La$_3$Pd$_4$Al$_4$ (Immm) was studied in r²SCAN, where its shear modulus G equals 28.7 GPa, its modulus of elasticity in tension equals 78.1 GPa, its Poisson ratio (ν) equals 0.36, its calculated density equals 6.94 g/cc, its bulk modulus (K) equals 92.1 GPa and its A^U equals 2.0. Within r²SCAN, C11b Ti$_2$Pd is found to have a real permittivity ε′ at 633 nm of -5.5 and an Im(ε) at 633 nm of 27.